DFT results

- shorted capacitor of wurtzite Al0.67Sc0.33N (0001) on Mo(110) and under Ru(0001), 8 cation planes thick, ordered alloy with zigzag chains of the rarer cation, bcc Mo and hcp Ru strained to fit the film, abrupt single-domain model, polarized toward the top interface, at the interface that the polarization points away from: r²SCAN+rVV10 (remark: not checked against measurements) areal density of contacts from the film's Sc to the electrode's Mo 15.7 per nm², shortest length of contacts from the film's Sc to the electrode's Mo 2.75 Å, mean length of contacts from the film's Sc to the electrode's Mo 3.28 Å